DFT results

formula, case, functional, remark, thermodynamically stable charge state for EF at the GaAs valence band maximum [e], stable defect charge state at EF = EC of GaAs [e]
interstitial oxygen near the interface of an Al2O3 layer on Ga-terminated GaAs(001), "8.1 Å into the GaAs from interface 2, the lower cation-terminated (001) face of GaAs against Al2O3, bonded to 1 As + 1 Ga at charge 0, bonded to 4 Ga at charge -2", TASK, one site in one model; shallow levels aren't counted, 0.00, -2
interstitial H near the interface of pseudomorphic In0.5Ga0.5P on GaAs(001), "7.1 Å into the GaAs from interface 1, bonded to 1 As + 1 Ga at charge +1, bonded to 1 Ga at charge -1", DFT (r2SCAN), one site in one model; shallow levels aren't counted, 1, -1